Calculated properties

DFT-PBE gives the Vac(Zn)^0 defect (site 3 of 5) in ZnS (zinc monosulfide) (space group Cm) (calculated in a cell of 30 atoms) (remark: doubtful) a net magnetic moment of the simulation cell (spin only) of 0.247 μ_B and a largest local magnetic moment (spin contribution) of 0.044 μ_B.
DFT (LDA) gives the Vac(F)^0 defect in PtCdF6 (space group R-3) (calculated in a cell of 32 atoms) a net magnetic moment of the simulation cell (spin only) of 1 μ_B and a largest local magnetic moment (spin contribution) of 0.683 μ_B.
DFT-PBE predicts that the Vac(Zn)^0 defect (site 1 of 4) in Zn4CdMgO6 (space group P3m1) (calculated in a cell of 36 atoms) (remark: doubtful: the moment doesn't fit the electron count, so bands are partly filled on this k-mesh) has a net magnetic moment of the simulation cell (spin only) of 1.718 μ_B and a largest local magnetic moment (spin contribution) of 0.280 μ_B.
DFT-r2SCAN gives the Co(Ru) defect in marcasite-type ruthenium diphosphide (25% Co substitution) a net magnetic moment of the simulation cell (spin only) of 1 μ_B and a largest local magnetic moment (spin contribution) of 0.745 μ_B.
DFT-PBE gives the Se(F) defect in griceite (lithium fluoride) (site fraction 1/16) a net magnetic moment of the simulation cell (spin only) of 1 μ_B and a largest local magnetic moment (spin contribution) of 0.669 μ_B.
DFT-PBEsol gives the Co(Ru) defect in RuS2 (ruthenium(IV) sulfide) (space group Pnnm) (site fraction 1/8) a net magnetic moment of the simulation cell (spin only) of 1 μ_B and a largest local magnetic moment (spin contribution) of 0.840 μ_B.
DFT-r2SCAN gives the In(Ti) defect in TiMg2GeO6 (space group R3) (site fraction 1/4) a net magnetic moment of the simulation cell (spin only) of 1 μ_B and a largest local magnetic moment (spin contribution) of 0.111 μ_B.
DFT-PBEsol predicts that the P(In)^0 defect (site 3 of 5) in In5PAs4 (space group Cm) (calculated in a cell of 30 atoms) (remark: doubtful) has a net magnetic moment of the simulation cell (spin only) of 0.221 μ_B and a largest local magnetic moment (spin contribution) of 0.021 μ_B.
DFT-PBE gives the Sb(Al)^0 defect (site 2 of 3) in Al3Ga2Sb4As (space group Cm) (calculated in a cell of 30 atoms) (remark: doubtful) a net magnetic moment of the simulation cell (spin only) of 0.221 μ_B and a largest local magnetic moment (spin contribution) of 0.023 μ_B.
DFT (LDA) predicts that the Vac(Si)^0 defect (6-fold site) in Ge2SiN4 (space group R3m) (calculated in a cell of 28 atoms) (remark: doubtful: the moment doesn't fit the electron count, so bands are partly filled on this k-mesh) has a net magnetic moment of the simulation cell (spin only) of 2.947 μ_B and a largest local magnetic moment (spin contribution) of 0.425 μ_B.
DFT-PBE predicts that the Sn(P) defect (site 1 of 4) in 2-manganese tetraphosphide (site fraction 1/24) has a net magnetic moment of the simulation cell (spin only) of 0.920 μ_B and a largest local magnetic moment (spin contribution) of 0.268 μ_B.
DFT-PBE predicts that a neutral Ga-on-As antisite (next to 1 Al and 3 Ga) in CuPt-ordered GaAlAs2 (space group R3m) (64-atom cell) (remark: doubtful: the moment doesn't fit the electron count, so bands are partly filled on this k-mesh) has a net magnetic moment of the simulation cell (spin only) of 1.251 μ_B and a largest local magnetic moment (spin contribution) of 0.106 μ_B.